Simulation summary

crystal & system & theory & remark & result \\
\hline
a bilayer of GaSe-type Ga2SSe (S-Ga-Ga-Se from the bottom) on PtSe2 in AbC AbbA stacking & sites lettered from the bottom, anions in capitals, strained to a common lattice & rev-vdW-DF2 with spin-orbit coupling & not checked against measurements & VBM relative to the vacuum level above (at 0.24 of the way from Γ to K) -5.205 eV; contribution of layer 1 from the bottom to the valence band maximum 80 %; contribution of layer 2 from the bottom to the valence band maximum 20 %; CBM energy vs. the upper vacuum level (at 0.48 of Γ→M) -4.118 eV; layer 1 character of the conduction-band minimum (bottom layer = 1) 94 %; layer 2 character of the conduction-band minimum (bottom layer = 1) 6 % \\
SiI3OCH(CH2N(CH3)2)(CH3) on Ni/Si-terminated NiSi (010) in the b < a < c axis setting & - & rev-vdW-DF2 & this method missed its lab check on binding energies; the surface itself rearranges & Gibbs free energy change on adsorption (harmonic) at 200 °C and 10 Pa -0.19 eV; Gibbs free energy change on adsorption (harmonic) at 300 °C and 10 Pa 0.13 eV; Gibbs free energy change on adsorption (harmonic) at 400 °C and 10 Pa 0.45 eV \\